DFT results

With r²SCAN, we obtain for HfBaAs$_{2}$O$_{8}$ [C2/m] (at 8 GPa) a ΔV/V$_{0}$ of -13.72 %. With r²SCAN, we obtain for CrC2 [P6/mmm] (remark: not the ground state; without LO-TO splitting) a top zone-centre optical mode of 1400 cm^-1.